Computed values

1. Ca₂NiGe₃ [Pmm2]: r2SCAN (remark: metallic, and in good metals electrons carry most of the heat) K/G 1.75, longitudinal sound velocity v_L 4.96 km s⁻¹, shear wave velocity 2.83 km s⁻¹, Debye velocity 3.14 km s⁻¹, T_D 338 K, minimum lattice thermal conductivity 0.77 W/(m·K)
2. K2[B(OH)3](C2O4) [Pnma]: r2SCAN+rVV10 K/G 3.67, longitudinal sound velocity v_L 4.60 km s⁻¹, shear wave velocity 2.06 km s⁻¹, Debye velocity 2.32 km s⁻¹, T_D 304 K, minimum lattice thermal conductivity 0.94 W/(m·K)
3. Sn₃As₂Te₂S₄ [R3̄m]: r2SCAN+rVV10 K/G 1.66, longitudinal sound velocity v_L 3.82 km s⁻¹, shear wave velocity 2.21 km s⁻¹, Debye velocity 2.45 km s⁻¹, T_D 250 K, minimum lattice thermal conductivity 0.54 W/(m·K)
4. TbCrO4 [I4122]: r2SCAN+U K/G 2.80, longitudinal sound velocity v_L 6.03 km s⁻¹, shear wave velocity 2.97 km s⁻¹, Debye velocity 3.33 km s⁻¹, T_D 419 K, minimum lattice thermal conductivity 1.2 W/(m·K)